First-principles data

DFT-PBEsol run on BaSr2Pd2 (space group Cmc21) finished: density of electronic states g(E) within roughly 0.2 eV on either side of the Fermi level = 0.473 states/eV per atom, polycrystalline shear modulus in the Voigt-Reuss-Hill approximation = 11.39 GPa, VRH Young's modulus = 29.76 GPa, νH = 0.306, longitudinal wave velocity of the polycrystalline aggregate = 2.767 km/s, isotropic aggregate VS = 1.462 km/s
HSE12 run on Ti₂Pt₃Zn (space group C2/m, #12) finished: computed band gap = 0.00 eV
N12-SX run on InPbClI₂ (space group Cmcm, #63), 2D form, 2 ML finished: ionization potential = 5.66 eV
MACE-MPA-0 (machine-learned potential) run on Sc₃ZrSb₂ (space group P4̄m2, #115), neutral native Zr interstitial (Zrᵢ), 24-atom supercell, elemental reference states (remark: doubtful: a label or description may not fit the structure that was computed) finished: defect formation energy = 2.82 eV
BEEF-vdW run on CoPt₂Ni₄ (space group R3m, #160) finished: density of electronic states g(E) within roughly 0.2 eV on either side of the Fermi level = 1.408 states/eV per atom, spin polarization near EF = -74.15 %, highest spin moment of any atom = 1.834 μB
DFT (LDA) run on HfTi₂Al₄ (space group I4/mmm, #139), (101) slab, d_slab = 8.3 Å finished: density of electronic states g(E) within roughly 0.2 eV on either side of the Fermi level = 0.880 states/eV per atom
DFT-PBEsol run on Zr₄N, (110)-oriented film, ~11 Å thick, outermost Zr replaced by Sn finished: density of electronic states g(E) within roughly 0.2 eV on either side of the Fermi level = 0.573 states/eV per atom
DFT-r2SCAN run on Ti₄VGa₅ (space group P4/mmm, #123) finished: density of electronic states g(E) within roughly 0.2 eV on either side of the Fermi level = 0.614 states/eV per atom
HSE12s run on VB₂F₈ (space group C2/m, #12) (remark: doubtful) finished: computed max. energy gap near EF = 6.370 eV
DFT-HSE06 run on TaNi₆In (space group P4/mmm, #123), Ag dopant on a Ni site (AgNi) (next to 2 In, 8 Ni and 2 Ta), sublattice concentration 1/24 finished: ΔE_sub = 1.38 eV
DFT-PBEsol run on MgZrRuRh (space group F4̄3m, #216), (110) slab, d_slab = 4.5 Å finished: WF = 4.23 eV
DFT (LDA) run on Ba2SnGeO6 (space group P21) (remark: doubtful: it includes the strain energy of another functional's geometry) finished: mixing energy relative to BaGeO₃ and BaSnO₃ in the P212121 structure = 6.651 meV per atom
DFT-HSE06 run on V₃W (space group Fm3̄m, #225) finished: density of electronic states g(E) within roughly 0.2 eV on either side of the Fermi level = 1.077 states/eV per atom, average band velocity magnitude at EF = 5.494 10⁵ m/s
DFT-PBEsol run on Hf₃VAl₂C₂ (space group P3m1, #156), (112̄0) slab, d_slab = 7.9 Å finished: WF = 3.35 eV
DFT-HSE06 run on MgY₂AlN (space group P4/mmm, #123), C dopant on a N site (CN), sublattice concentration 1/8 finished: density of electronic states g(E) within roughly 0.4 eV on either side of the Fermi level = 0.178 states/eV per atom
r²SCAN+D3(BJ)-ATM run on YPd2Zn4 (space group P42/mnm), (100) surface, 7.3 Å film (remark: doubtful) finished: density of electronic states g(E) within roughly 0.2 eV on either side of the Fermi level = 0.549 states/eV per atom
DFT-HSE06 run on Sc₄RuCu₂Zn (space group R3̄m, #166), neutral Ru vacancy (VRu), 32-atom supercell, elemental reference states (remark: doubtful: it includes the strain energy of another functional's geometry) finished: defect formation energy = 2.27 eV
DFT-HSE06 run on Ca₂Zn₃ (space group Immm, #71), (100) slab, d_slab = 8.8 Å finished: density of electronic states g(E) within roughly 0.2 eV on either side of the Fermi level = 0.505 states/eV per atom
r²SCAN+D3(BJ) run on ZnMoO4 (space group P2/c), Re substituting for Zn, 1 in 4 (remark: doubtful: differences from other cells or methods may come from unequal k-meshes, smearings or other settings) finished: highest spin moment of any atom = 1.337 μB
SCAN run on TaIr₃Al₂ (space group P4/mmm, #123), neutral Ir vacancy (VIr) (13-fold site), 24-site supercell finished: density of electronic states g(E) within roughly 0.4 eV on either side of the Fermi level = 0.321 states/eV per atom
r²SCAN+D3(BJ)-ATM run on ZnIn5Ga4 (space group C2/m) finished: ΔHf = 0.09 eV atom⁻¹
DFT-HSE06 run on InGaAl₃Sb₅ (space group Imm2, #44), (010) slab, d_slab = 4.4 Å finished: computed band gap = 1.63 eV
DFT (LDA) run on ScAgGe (space group P6̄m2, #187), Ga dopant on a Ge site (GaGe), sublattice concentration 1/12 finished: density of electronic states g(E) within roughly 0.4 eV on either side of the Fermi level = 0.329 states/eV per atom
DFT (LDA) run on Y2Ir4Ge3Si (space group P-4m2) finished: density of electronic states g(E) within roughly 0.4 eV on either side of the Fermi level = 0.485 states/eV per atom
DFT-HSE06 run on Pb4S3Se (space group P21/m), (100) surface, 7.9 Å film finished: average nearest-neighbor distance ⟨dNN⟩ = 2.733 Å, extent of the slab's atomic coordinates along the surface normal = 7.119 Å, shortest interatomic contact = 2.711 Å
DFT-r2SCAN run on In₆Al₂Sb₃P₃As₂ (space group Cm, #8) finished: mass density = 4.952 g/cm^3, average nearest-neighbor distance ⟨dNN⟩ = 2.569 Å, lattice constant a = 14.93 Å, lattice parameter b = 8.583 Å, lattice constant c = 8.648 Å, cell angle beta (conventional cell) = 125.1 °
MGGAC run on RhPt₂Bi₄, (001)-oriented film, film thickness ~12 Å, plane indexed on the ordered lattice finished: WF = 4.37 eV
DFT-r2SCAN run on Ru5Rh7 (space group P2/m), Ni substituting for Rh (next to 5 Rh and 7 Ru), 1 in 14 finished: density of electronic states g(E) within roughly 0.4 eV on either side of the Fermi level = 1.043 states/eV per atom
PET-OMat-S (machine-learned potential) run on Sr3Al2Ge2 (space group Immm), (010) surface, 4.8 Å film finished: γ_surf = 0.54 J m⁻²
HSE12s run on CaNi4O8 (space group R-3m), Sn substituting for Ni (site 1 of 2), 1 in 8 finished: density of electronic states g(E) within roughly 0.4 eV on either side of the Fermi level = 0.000 states/eV per atom, net magnetic moment of the simulation cell (spin only) = 4 μB, highest spin moment of any atom = 1.798 μB
DFT-r2SCAN run on InGaO₂ (space group R3̄m, #166), (112̄0) slab, d_slab = 9.0 Å finished: average nearest-neighbor distance ⟨dNN⟩ = 2.004 Å, extent of the slab's atomic coordinates along the surface normal = 7.635 Å, shortest interatomic contact = 1.842 Å
RS-DDH run on Sn₃Ge₂S₅Se₅ (space group P1, #1), P dopant on a S site (PS) (site 2 of 5), sublattice concentration 1/10 finished: net magnetic moment of the simulation cell (spin only) = 1 μB, highest spin moment of any atom = 0.198 μB